Computed values

Task: estimate the r2SCAN on r2SCAN+rVV10 geometries result for intact adsorbed BMe3 on bare Ru(0001) surface (coverage 0.99 per nm²).
Answer: surface work function in the presence of the adsorbate 4.24 eV

Q: What does PBE0-D3(BJ)/SMD//B3LYP-D4 give for the aqueous cleavage of the Si-Ge bond of Si(GeH3)2(OH)-GeH3 (a cluster model of SiGe) by HF with H3O⁺ (3 further explicit waters, etchant at 1 mol/L, its parts already together, an alternative to the lowest path found, associative path) (remark: this method missed its lab check; ωB97M-V's barriers for Ge and SiGe are far above those from measured etch rates)?
A: The effective activation Gibbs energy at 25 °C (maximum rise above the lowest preceding minimum, reactants included) is 110.5 kJ/mol.

Q: What does r2SCAN give for a Zn atom (bonded to 4 O; 2.56 Å from the defect) at an O vacancy holding one H (charge +1; as H on metal; the missing O was bonded to 1 In and 3 Zn; nearest metals Zn at 1.9 Å, Zn at 2.0 Å, In at 2.3 Å, Zn at 2.6 Å and Zn at 3.4 Å) in a-InZnO (In:Zn = 1:2) (remark: not checked against measurements; a learned potential made the glass; without the cell's charged background, about 0.2 eV higher per unit of positive charge; with the core hole its sign may differ)?
A: The initial-state Zn 1s core-level shift (CLS) from the mean Zn binding energy in the defect-free film is 0.43 eV and the change in the atom's initial-state Zn 1s binding energy on introducing the defect is 0.10 eV.

Task: estimate the rev-vdW-DF2 result for the fluorine atom adsorbed on the Sc termination of ScSi(010) (axes c < a < b, the most weakly bound atom of an adsorbed layer of 5.2 F atoms/nm² (3 per cell), with the others left on the surface, most stable site).
Answer: magnitude of the largest host-atom displacement from all F in the simulation cell 0.35 Å and elastic energy stored in the cell's host lattice by all its fluorine atoms 1.19 eV

Q: What does LAK on r2SCAN geometries give for an O atom (bonded to 1 Ga and 2 Zn; 3.58 Å from the defect) at interstitial H (charge -1; as H on metal; nearest metals Ga at 1.7 Å, Zn at 1.7 Å, Zn at 2.7 Å, Ga at 3.3 Å and Ga at 3.3 Å) in amorphous InGaZnO4 (remark: such values missed their lab check; a learned potential made the glass; usually not the lowest form at this charge; includes a lasting rearrangement of the glass)?
A: The oxygen-17 quadrupolar coupling C_Q is 5.10 MHz.

Q: What does HSE06 ΔSCF on r2SCAN+rVV10 geometries give for a surface O atom (bonded to H and Si, and to Ga of the adsorbate; accepting an H bond from N, donating an H bond to N; 0.1 Å below the adsorbate-free surface's top heavy atom) beside intact adsorbed GaMe3 on β-Si3N4(0001) with 6.0 OH and 6.0 NH per nm² (coverage 0.67 per nm²) (remark: its lab check passed, but had no case like this; the surface is metastable, as it has a lower form)?
A: The O 1s BE (vs. E_vac of the adsorbate-free surface, one-point calibration to experiment) is 538.08 eV.

Task: estimate the rev-vdW-DF2//r2SCAN+rVV10 result for the etch reaction ZnF2(s) + en(g) → ZnF2(en)(g) (en = ethylenediamine) of ZnF2(s) (P42/mnm) (remark: only r2SCAN+rVV10 has a lab check's verdict).
Answer: ΔE_rxn per atom removed (overall reaction) 0.71 eV

Q: What does LDA give for polar orthorhombic (Pca21) HfO2 with Gd on 12.5% of the cation sites and compensating vacancies on 3.12% of the O sites (clamped to the polar phase's (111) plane at 0% biaxial strain, in its own lowest orientation, one quasi-random Hf28Gd4O62 cell) (remark: not checked against measurements)?
A: The shortest axis of the pseudocubic unit cell is 5.030 Å, the intermediate axis length of the pseudocubic unit cell is 5.079 Å and the largest pseudocubic lattice parameter is 5.194 Å.

Q: What does LC-ωPBE-D3(BJ)/SMD//B3LYP-D4 give for Ti–O bond cleavage in the titanium silicate cluster model Ti(OH)3–OSi(OH)3 by aqueous H2O2 with the reagent's O–O bond left intact (3 further explicit waters, etchant at 1 mol/L, a path on which the metal first binds the new group) (remark: this method missed its lab check; the metal has fewer neighbors than in many solids, so may react far more easily than its film; the metal may hold too few waters; ωB97M-V's barriers on metals are below measured ones; forms with a further bridge, which can be much lower, were left out)?
A: The effective activation Gibbs energy at 25 °C (maximum rise above the lowest preceding minimum, reactants included) is 38.3 kJ/mol and the base-10 logarithm of the per-bond Eyring rate in s⁻¹ at 25 °C and an etchant concentration of 1 mol L⁻¹ is 6.1.

Task: estimate the r2SCAN ΔSCF on r2SCAN+rVV10 geometries result for a C atom (bonded to 3 H and Si) of intact adsorbed SiMeCl3 on monoclinic HfO2(-111) hydroxylated to 2.3 bridged and 2.3 terminal OH groups/nm² (coverage 0.76 per nm²) (remark: its lab check passed, but had no case like this; at best metastable, as a reacted form is lower).
Answer: C 1s BE (vs. E_vac of the adsorbate-free surface, one-point calibration to experiment) 289.53 eV

Task: estimate the HSE06+D3(BJ)//r2SCAN+rVV10 result for Re6 cluster on freestanding monolayer MoS2 with one in 16 top S atoms missing (unreacted with the surface) (remark: the same calculation in r2SCAN+rVV10 missed its lab check; the flat form isn't level).
Answer: heaped or upright minus flat-lying energy difference -1.11 eV

Q: What does r2SCAN-D4//ωB97X-D3(BJ) give for the oxidative addition of HCl to Rh(hfac)(CO)2 in the gas phase, giving RhH(hfac)Cl(CO)2 (hfac: hexafluoroacetylacetonate) (remark: the same calculation in ωB97M-V missed its lab check on activation energies)?
A: The activation enthalpy ΔH‡ at 298 K for the singlet pathway from isolated reactants is 65.6 kJ/mol.